SrMgAg5 in I-4m2
functional: r²SCAN
remark: without LO-TO splitting
maximum zone-center phonon frequency (no LO-TO splitting): 256 cm⁻¹

ScAlO3 in P21/m
functional: LDA
remark: without LO-TO splitting
maximum zone-center phonon frequency (no LO-TO splitting): 813 cm⁻¹